Computed values

Within HISS, AlYSn2 (space group I4/mmm) is found to have a theoretical bandgap of 0.00 eV.
Ni2In3 (space group P-3m1) (ε_[11-20] = -1.6%, uniaxial) was studied in AM05, where its DOS within ~0.2 eV of EF equals 0.333 states/eV per atom.
Within DFT (PBEsol), Au2AgSi (space group R-3m) is found to have a wavenumber of the lowest-lying optical phonon at the Brillouin zone centre (negative if imaginary) of 53.76 1/cm, a ρph(300 K) in the ab plane of 12.90 μΩ-cm, a ρph(300 K) along c of 12.79 μΩ-cm, an electron-phonon coupling strength λ of 0.596 and an electron mean free path at 300 K of 8.184 nm.
Within optB88-vdW, HfVSe2Te2 (space group P-6m2) is found to have a DOS within ~0.2 eV of EF of 0.540 states/eV per atom, a spin polarization P close to the Fermi level of 19.16 % and a highest spin magnetic moment among all atomic sites of 1.201 Bohr magnetons.
MgSiPSb (space group I2_12_12_1) (at the lattice parameters of MgSiPAs) was studied in HSE06 hybrid DFT, where its theoretical direct gap Eg,dir equals 1.011 eV.
As measured, unstrained BaO2 (I4/mmm) has a refractive index of 1.775 (at 589 nm, middle principal value). tetragonal barium peroxide ([001] axis strained by +1.5%, remaining dimensions unchanged) was studied in DFT (PBEsol), where its wavenumber of the lowest-lying optical phonon at the Brillouin zone centre (negative if imaginary) equals 148.9 1/cm, its average electronic part of the relative permittivity equals 3.640, its static refractive index n(0) averaged over directions equals 1.908 and its signed birefringence (nε − nω) equals 0.041.
Within DFT (PBEsol), Ti2RhPtGe2 (space group P-6m2) (remark: without LO-TO splitting) is found to have a highest Γ-point phonon frequency of 291 1/cm.
Au5Sn (space group R32) (under 10 GPa) was studied in DFT (PBEsol), where its DOS within ~0.2 eV of EF equals 0.253 states/eV per atom.